## zinc monoxide (ZnO) (space group P6_3mc, #186), B4 structure, compression ∥ [0001], uniaxial stress state
r2SCAN results
compressive load per unit instantaneous area at 10% axial shortening: 7.38 GPa
compressive load per unit instantaneous area at 12% axial shortening: 5.84 GPa

## tungsten monocarbide (WC) (space group P-6m2, #187), WC-type phase, compressed in the [2-1-10] direction under uniaxial stress conditions
PBEsol results
remark: the structure may change to another form before the highest stress; past the first instability in r2SCAN
compressive load per unit instantaneous area at 21.5% axial shortening: 214.4 GPa
compressive load per unit instantaneous area at 22% axial shortening: 214.3 GPa
compressive load per unit instantaneous area at 24% axial shortening: 223.2 GPa
compressive load per unit instantaneous area at 26% axial shortening: 251.2 GPa
compressive load per unit instantaneous area at 28% axial shortening: 286.8 GPa
compressive load per unit instantaneous area at 30% axial shortening: 332.1 GPa